Simulation summary

formula & symmetry & system & functional & remark & result \\
\hline
monoclinic Pd-Au-Sn compound PdAu$_4$Sn & C2/m, #12 & (010)-plane biaxial strain: +2.25%, cell clamped out of plane & r²SCAN & without LO-TO splitting & ω$_{max}$(Γ) 123 1/cm \\
monoclinic Na$_2$Ag$_2$ThS$_4$ (sodium silver thorium sulfide) & C2/m, #12 & - & r2SCAN+D4 & - & electron effective mass 0.35 m_0 \\
monoclinic SnSi$_3$ (tin silicide) & P2/m, #10 & - & r2SCAN50+SOC & doubtful & calculated band-gap energy 2.06 eV \\
tetragonal Ti-Rh compound Ti$_5$Rh & P4/mmm, #123 & - & BEEF-vdW & - & formation energy from the elements -0.26 eV per atom \\
NaRh3B & P6/mmm & - & mBEEF & - & formation energy from the elements -0.11 eV per atom \\
PbSi4C5 & I-4m2 & - & optB88-vdW & doubtful & electron effective mass 0.34 m_0 \\
PtPd2 & P-3m1 & +2% biaxial strain in the (0001) plane & HSE12s & - & calculated band-gap energy 0.00 eV \\
NbMo2Pt & Ama2 & - & PET-MAD-S 1.6 (machine-learned potential) & - & bulk modulus 207 GPa \\